{"formula": "tetragonal SrAuIn6 intermetallic", "sg": "P4/mmm, No. 123", "xc": "r2SCAN", "shear modulus [GPa]": 15.0, "E [GPa]": 40.8, "Poisson's coefficient ν": 0.36, "volumetric mass density [g/cm³]": 7.50, "bulk modulus of elasticity [GPa]": 48.8, "universal elastic anisotropy (AU)": 0.36}
{"formula": "rhombohedral cerium molybdenum oxide (Ce4MoO10)", "sg": "R-3m, No. 166", "xc": "r²SCAN+U", "mh* (ab plane) [m₀]": 3.4}
{"formula": "monoclinic K4BaGe3O9", "sg": "C2, No. 5", "xc": "r2SCAN", "bulk/shear modulus ratio": 2.03, "speed of sound (longitudinal) [km s⁻¹]": 4.74, "S-wave velocity VS [km s⁻¹]": 2.58, "average sound speed v_avg [km s⁻¹]": 2.88, "Debye temperature TD [K]": 332, "theoretical minimum κL [W/(m K)]": 0.82}
{"formula": "CuAsOSe", "sg": "P21", "xc": "r2SCAN", "electron density-of-states effective mass [m₀]": 1.7, "effective density of states in the conduction band at 300 K [cm⁻³]": 5.6e+19, "energy separation to the next conduction band [eV]": 0.15, "mh [m₀]": 1.4, "hole DOS effective mass [m₀]": 2.6, "Nv at 300 K [cm⁻³]": 1e+20}
{"formula": "orthorhombic Y2Pt2Cu intermetallic", "sg": "Immm, No. 71", "xc": "r2SCAN", "computed Eg^SOC [eV]": 0.00}
{"formula": "orthorhombic lead indium sulfide (PbIn4S7)", "sg": "Pmn2_1, No. 31", "xc": "r²SCAN+rVV10", "heat of formation [eV/atom]": -0.69}
{"formula": "ZnInP", "sg": "R-3m", "xc": "r2SCAN", "Zn-3d N(EF) per eV per Zn atom": 0.005, "In-5s N(EF) per eV per In atom": 0.13, "In-5p N(EF) per eV per In atom": 0.21, "P-3p N(EF) per eV per P atom": 0.11}
{"formula": "orthorhombic Ho3Ir intermetallic", "sg": "Pnma, No. 62", "xc": "r2SCAN", "dNN(Ho–Ir) [angstrom]": 2.72}
{"formula": "tetragonal francium rhenium oxide (FrReO4)", "sg": "I4_1/a, No. 88", "xc": "r2SCAN", "energy spacing of the two uppermost valence bands [eV]": 0.00}
{"formula": "trigonal CsCrGe2Br8", "sg": "P-3, No. 147", "xc": "r²SCAN+U+rVV10 shifted to the HSE06 gap", "index of refraction at 589 nm for light polarized perpendicular to the c-axis": 2.29, "refractive index nc at 589 nm": 2.20}
{"formula": "orthorhombic Tb2Ni2In intermetallic", "sg": "Cmmm, No. 65", "xc": "r2SCAN", "C44 [GPa]": 44.0, "C55 [GPa]": 50.1, "C66 [GPa]": 58.0}
{"formula": "tetragonal thallium palladium chloride (Tl4Pd3Cl10)", "sg": "I-42d, No. 122", "xc": "r²SCAN+rVV10", "energy above the ground-state hull [meV per atom]": 1, "cohesive energy per atom [eV/atom]": 3.09, "volumetric mass density [g/cm³]": 5.72, "E_form (SOC) [eV/atom]": -0.934}